Calculated properties

transition-state theory on rev-vdW-DF2//r2SCAN+rVV10 (no better than guessing on published processes) gives the initial uptake of (cyclopentadienyl)tris(dimethylamido)hafnium after the inhibitor 1,3-dimethylimidazol-2-ylidene (100 Pa; a layer with a one-molecule gap in each cell wherever it stays) on bare Cu(111) versus amorphous HfO2 with 6.7 OH per nm² (precursor at 10 Pa) (remark: this method missed its lab check on sticking probabilities; first steps on ideal surfaces, not a film's selectivity; one patch of a glass that a learned potential made; this approach missed its lab check on selectivity; uptake on Cu(111) is rough) a log10 of the uptake rate ratio of Cu(111) to HfO2 at 150 °C of -17.7, a log10 of the uptake rate ratio of Cu(111) to HfO2 at 250 °C of -15.6 and a log10 of the uptake rate ratio of Cu(111) to HfO2 at 350 °C of -13.8.